Computed values

Task: estimate the DFT-PBEsol result for Pb3Hg2Sn3S8 (space group #8) (remark: doubtful: the gap is so narrow that the bands may be inverted).
Answer: hole effective mass (harmonic mean over directions) 0.310 mₑ

Task: estimate the DFT-HSE06 result for Rh2Al2Si (space group #164) (keeping the Co2Al2Si lattice).
Answer: elastic stiffness c33 542.9 GPa, elastic stiffness c44 130.8 GPa, Poisson's ratio (Hill) 0.354, aggregate compressional wave velocity V_P 8.128 km/s, speed of sound (shear waves, polycrystal) 3.859 km/s and Θ_D (elastic) 557.0 K

Q: What does DFT-PBEsol give for Co5Al (space group #38) (in the ferromagnetic phase)?
A: The DOS within ~0.2 eV of E_F is 1.010 states/eV per atom, the spin polarization P close to the Fermi level is -59.30 % and the largest on-site spin moment is 1.642 μB.

Q: What does OFR2 give for In3S4 (space group #215)?
A: The DOS within ~0.2 eV of E_F is 0.336 states/eV per atom and the structural energy difference relative to the Fd-3m form is 72.31 meV atom⁻¹.

Q: What does HSE06+D3 give for ordered TiBr1.5Cl0.5I (space group #6)?
A: The theoretical E_g is 1.59 eV.

Task: estimate the DFT-r2SCAN result for Cs2SnF2Br2Cl2 (space group #69) (keeping the Cs2GeF2Br2Cl2 lattice).
Answer: theoretical E_g 3.14 eV

Task: estimate the DFT-r2SCAN result for CoNiV2Sb4 (space group #164) ((0001) biaxial strain, ε = -1.5%).
Answer: DOS within ~0.2 eV of E_F 0.697 states/eV per atom, ΔE vs. the undeformed cell 3.722 meV atom⁻¹ and average in-plane stress (tensile positive) -2.227 GPa

Q: What does DFT-HSE06 give for ordered Mg1.5Zn0.5PbS2Se (space group #1) ((001) biaxial strain, ε = +1.5%)?
A: The length of lattice vector a is 6.550 Å, the cell length b is 7.569 Å, the lattice constant c is 7.499 Å, the density is 4.328 g cm⁻³, the average distance from each atom to its closest neighbor is 2.505 Å and the shortest center-to-vertex distance in the Mg coordination polyhedron is 2.434 Å.